DFT results

Formula & Symmetry & Case & Method & Remark & Result \\
\hline
Ge(GeH$_3$)$_3$-H germanium model cluster with its Ge-H bond oxidized by H$_2$O$_2$ + HF in aqueous solution & - & 3 additional explicit water molecules, 1 M preassociated etchant, single-step oxidation & PBE0-D3(BJ)/SMD//B3LYP-D4 & this method missed its lab check; B3LYP-D4 and ωB97M-V disagree, so the saddle may be misplaced; ωB97M-V's barriers for Ge and SiGe are far above those from measured etch rates & ΔG‡ at 25 °C (maximum rise in G from the reactants or any prior minimum) 108.6 kJ/mol; per-bond log10 TST rate (rate in s⁻¹) for 1 M preassociated etchant at T = 25 °C -6.2 \\
F on O's site in amorphous InGaZnO4 (cooled at 3 K/ps) & - & at an O site originally bonded to Zn at 2.02 Å, In at 2.07 Å, Zn at 2.10 Å, In at 2.12 Å & HSE06 (relaxed in HSE06) & a learned potential made the glass; not checked against measurements; one site in one model; one of its charges may have a lower form; the ion has left its site, so it's more like an interstitial near a neutral vacancy; includes a lasting rearrangement of the glass & E$_c$ − ε(+/−) -0.77 eV \\
H transfer from adsorbed SiHF to the Ni/Si-terminated NiSi(010) surface (unit cell with b < a < c) to give SiF* and H* & - & - & harmonic transition-state theory on RPBE//rev-vdW-DF2 & - & log₁₀ of the forward rate constant k$_f$ (s⁻¹) at 200 °C 10.3; log₁₀ of the forward rate constant k$_f$ (s⁻¹) at 300 °C 10.8; log₁₀ of the forward rate constant k$_f$ (s⁻¹) at 400 °C 11.3; log10 k$_b$ (s⁻¹ per site, unit coverages) at 300 °C 7.8 \\
aqueous Sn-O scission with H$_3$PO$_4$ as the etching species (Sn(OH)$_3$-OSn(OH)$_3$ cluster for SnO$_2$) & - & no explicit water beyond the model, etchant concentration 1 mol·L⁻¹, initial binding of the new group at the metal & LC-ωPBE-D3(BJ)/SMD//B3LYP-D4 & this method missed its lab check; includes the metal's uptake of water; the metal may hold too few waters; forms with a further bridge, which can be much lower, were left out & Gibbs free energy of the third intermediate (bond intact, new non-water ligand on the metal) relative to the separated reactants at 25 °C -33.8 kJ/mol; ΔG$_{PC}$ relative to isolated reactants (T = 25 °C) -17.4 kJ/mol \\
uncoated hexagonal La$_2$O$_3$ (0001) & - & ordered monolayer of the carboxylic acid C7H6O2 (R-COOH → RCOO* + H*, R = phenyl, H* on a surface anion), molecules packed at 4.99 per nm², 2 to a cell & rev-vdW-DF2 & includes a rearrangement of the surface & number of adsorbate–surface bonds averaged over the molecules 4 per molecule; average length of the bonds between the molecule's oxygen and surface lanthanum 2.71 Å \\
dimerized Si(100) slab (2×1 reconstruction, one terminal H per dimer atom) & - & band of the C-H stretch of CH bonded to two C and Si (one mode per cell) at the reacting site after the step Si-H* + CoCp2 → Si-C5H5* + CoH(C5H5), A$_{cell}$ = 1.2 nm² & r2SCAN+rVV10 & the product may have lower forms & average length of the bonds undergoing the stretching vibration 1.097 Å; bond-projected interatomic force constant in Cartesian coordinates 29.5 eV/Å² \\
surface step Hf(NH$_2$)F$_4$* + H* → Hf(NH$_2$)F$_3$* + HF* on the Hf/N-terminated (100) face of HfN & - & - & optB88-vdW//rev-vdW-DF2 & the same calculation in rev-vdW-DF2 missed its lab check; a much lower path may exist; the path's real top is probably higher; probably too high; only an estimate, as no saddle converged; a reactant or product has no intact minimum & E$_a$ relative to separately adsorbed reactants 4.38 eV \\
wurtzite AlN & P63mc & Be on Al's site next to Zr on Al's site, in its lowest form at each charge & HSE06 & not checked against measurements & formation energy relative to the unstrained crystal at -1.5% hydrostatic volume strain, defect charge 0 67 meV; formation energy relative to the unstrained crystal at +1.5% hydrostatic volume strain, defect charge 0 -67 meV; E$_{form}$(ε$_{biax}$ = -2%) − E$_{form}$(ε$_{biax}$ = 0), (001) plane, q = 0 270 meV; E$_{form}$(ε$_{biax}$ = +2%) − E$_{form}$(ε$_{biax}$ = 0), (001) plane, q = 0 -330 meV; formation energy at -1% strain under [100] uniaxial stress relative to the unstrained crystal, charge state 0, energetically most favourable orientation 48 meV; formation energy at +1% strain under [100] uniaxial stress relative to the unstrained crystal, charge state 0, energetically most favourable orientation -58 meV \\
cubic diamond (carbon) & - & complex formed by a C self-interstitial and a C self-interstitial, charge 0, C1 symmetry, local vibrational mode: the highest of 5 found about its light atoms & PBEsol at r2SCAN's lattice & the defect has a further local mode, which wasn't calculated & ν$_{harm}$ 1955 cm-1 \\
clean NbN(100) surface after uptake of 15.5 H atoms/nm² & - & A = 0.78 nm² per surface cell & r2SCAN+rVV10 & a rebuilt layer, which a real surface needn't reach; from a provisional projection & mean H-N ICOHP for added hydrogen bonded to 1 N -8.85 eV; average H–N ICOBI of added H atoms coordinated to 1 N 0.85 \\
Co(0001) carrying one adatom & - & reaction Co(hfac)2* → Co(hfac)2(g) at the added Co atom (originally bonded to 3 Co), A = 1.31 nm² per surface cell & r2SCAN+rVV10 & not checked against measurements; another spin state is close in energy; crowded by its periodic images & energy cost of releasing the etch product from the surface into the gas phase 4.26 eV \\
tetragonal N3 Nb4 & I4/mmm & Ga impurity, chemical-potential range limited by precipitation of the pure elements or by vacancies forming spontaneously, without other compounds as competing phases & r²SCAN & not checked against measurements & equilibrium activation energy for diffusion by the interstitial mechanism, relative to its most stable site (Nb-rich limit) 4.75 eV; equilibrium activation energy for diffusion by the interstitial mechanism, relative to its most stable site (N-rich limit) 6.38 eV \\
zircon (ZrSiO$_4$) & - & complex formed by an O monovacancy and the H interstitial, charge state -2, C1 symmetry & RPBE at r2SCAN's lattice & - & minimum H-Zr bond distance at the defect in the 96-site cell with one k-point 1.888 Å \\
cubic yttrium(III) oxide & - & complex formed by Si incorporated on the Y sublattice and Si incorporated on the Y sublattice, charge +1, spin 1/2, on the Y site with 6 O at a mean 2.28 Å and the Y site with 6 O at a mean 2.28 Å, about C1 symmetry, nucleus: Si with 4 O at 1.65 to 1.70 Å, part of the defect, 3.63 Å from the atom with the most spin & r2SCAN on HSE06 geometries & this charge is never the stable one & ∫(ρ↑ − ρ↓) dV over the atom's Voronoi cell 0.001 electrons \\
theta-tantalum(III) nitride & P$\bar{6}$m2 & vacancy-mediated vanadium diffusion on the Ta sublattice, path: the lowest for long-range travel within one plane & GGA-PBEsol & not checked against measurements & energy barrier to migration with the cell volume changed hydrostatically by -1.5% 3.582 eV; energy barrier to migration with the cell volume changed hydrostatically by +1.5% 3.379 eV; migration energy at +2% biaxial strain in the (001) plane 3.127 eV; diffusion barrier for the most favourable orientation under uniaxial [100] loading, strain -1% 3.427 eV; diffusion barrier for the most favourable orientation under uniaxial [100] loading, strain +1% 3.390 eV \\
amorphous mixed oxide of indium, gallium and zinc in the atomic proportions 3:1:1 & - & In atom (neighbours O at 2.06, 2.07, 2.12, 2.12 and 2.40 Å; nearest metal Ga at 3.17 Å; 3.98 Å from the defect) at an O vacancy with one H 2.4 Å away (charge 0; as H on metal; the missing O was bonded to 3 In and 1 Ga; the metals nearest to the vacant site are Ga at 1.6 Å, In at 2.3 Å, In at 2.5 Å, In at 3.6 Å and Ga at 3.8 Å) & r²SCAN & not checked against measurements; a learned potential made the glass; it may ionize in a larger cell; this method's Ga and In couplings were 30 to 70% too small in two measured radicals; the isotropic part lacks core polarization; this form is never the stable one in HSE06 & a$_{iso}$(¹¹⁵In) 149 MHz; principal ¹¹⁵In hyperfine coupling constant of least magnitude 145 MHz; middle eigenvalue of the In-115 hyperfine matrix (ordered by magnitude) 146 MHz; ¹¹⁵In A-tensor principal value (largest by absolute value) 155 MHz \\